Computed values

Compound  Space group  Case  Functional  Result
WSSe  -  2D form, biaxial strain ε∥ = +1%  PBEsol  mean nearest-neighbor separation 2.449 Å; thickness d from the bottommost to the topmost atom 3.219 Å; minimum first-shell distance around W 2.412 Å; distance from W to its farthest first-shell neighbor 2.525 Å
monoclinic trinickel tetraselenide  -  (010)-plane biaxial strain: +4.5%, cell clamped out of plane  PBE  mean nearest-neighbor separation 2.482 Å; minimum first-shell distance around Ni 2.434 Å; distance from Ni to its farthest first-shell neighbor 2.787 Å
Ba₃ZrTi₂O₉  P-3m1  shear strain of +4.5% between the [0001] and [1-100] directions  PBEsol  mean nearest-neighbor separation 2.144 Å; minimum first-shell distance around Ba 2.800 Å; distance from Ba to its farthest first-shell neighbor 2.953 Å
SnSSe  C2/m  ε = +2% along [010], all other strain components zero  PBE+D3(BJ)  mean nearest-neighbor separation 2.633 Å; minimum first-shell distance around Se 2.700 Å; distance from Se to its farthest first-shell neighbor 2.721 Å
gamma-indium(III) sulfide  -  (0001)-plane biaxial strain: +2%, cell clamped out of plane  PBE+D3(BJ)  mean nearest-neighbor separation 2.604 Å; minimum first-shell distance around S 2.541 Å; distance from S to its farthest first-shell neighbor 2.858 Å
BaIn₄Ge₃  P4/mmm  cell parameters taken from BaIn₄Si₃  PBE  mean nearest-neighbor separation 2.909 Å; Ge-site bond distance averaged over the first neighbor shell 2.843 Å
TiMo₃Se₄Te₄  -  2D form  PBE  mean nearest-neighbor separation 2.625 Å; thickness d from the bottommost to the topmost atom 3.857 Å; a 6.972 Å; Mo-site bond length averaged over the 6 nearest neighbours 2.681 Å
Sn₂SiGeO₈  Immm  (001)-plane biaxial strain: +3%, cell clamped out of plane  PBE  mean nearest-neighbor separation 1.926 Å; minimum first-shell distance around Ge 1.914 Å; distance from Ge to its farthest first-shell neighbor 2.035 Å